LaGaSb2 (C222_1) by DFT-r2SCAN → net spin moment 0.0 μB/atom
MgCd2TeO6 (R3) by DFT-HSE06 → net spin moment 0.0 μB/atom
WRePt (P-6m2) by DFT-PBEsol → net spin moment 0.0 μB/atom
Na2Pt2B (P4/mbm) by DFT-r2SCAN → net spin moment 0.0 μB/atom
Bi2BrF5 (Pm) by r2SCAN+rVV10 → net spin moment 0.0 μB/atom
silver zinc phosphate (AgZnPO4) (P2_1/c) by DFT-r2SCAN → net spin moment 0.0 μB/atom
NaMgSb (P4/nmm) by DFT-HSE06 → net spin moment 0.0 μB/atom
ZrPtP (P63/mmc) by DFT-PBEsol → net spin moment 0.0 μB/atom
L12 Pt3Pb (Pm-3m) by DFT-r2SCAN → net spin moment 0.0 μB/atom
LiZr3N4 (Pm-3m) by DFT-r2SCAN → net spin moment 0.0 μB/atom
potassium pyrosulphate (K2S2O7) (C2/c) by DFT-r2SCAN → net spin moment 0.0 μB/atom
SrHgTeS (Cmc2_1) by vdW-DF-cx → net spin moment 0.0 μB/atom
SrC4O4 (I-4m2) by DFT-r2SCAN → net spin moment 0.0 μB/atom
TlUVO6 (P2_1/c) by DFT-r2SCAN → net spin moment 0.0 μB/atom
La(CN2)F (Pmmm) by DFT-HSE06 → net spin moment 0.0 μB/atom
GeSiHI (P3m1) by DFT-r2SCAN → net spin moment 0.0 μB/atom
Mg3Ga4Se6S3 (P-3m1) by r2SCAN+rVV10 → net spin moment 0.0 μB/atom
skutterudite rhodium triphosphide by DFT-r2SCAN → net spin moment 0.0 μB/atom
ZrNb (P4/mmm) by DFT-r2SCAN → net spin moment 0.0 μB/atom
Sr2Zn2Br (P63/mmc) by DFT-PBEsol → net spin moment 0.0 μB/atom
ZnMoTeO6 (P2_12_12) by DFT-HSE06 → net spin moment 0.0 μB/atom
LiAlSn2As4 (Pc) by DFT-r2SCAN → net spin moment 0.0 μB/atom
KCuP (P-6m2) by DFT-PBE → net spin moment 0.0 μB/atom
LaZrZn2 (P4/mmm) by DFT-r2SCAN → net spin moment 0.0 μB/atom